## BN (boron nitride), neutral nitrogen antisite on the boron site in a sheet, supercell size: 32 atoms
non-SCC DFTB+LJ (tight binding) results
calculated largest energy gap near the Fermi level: 2.880 eV
calculated energy gap between occupied and unoccupied states: 2.880 eV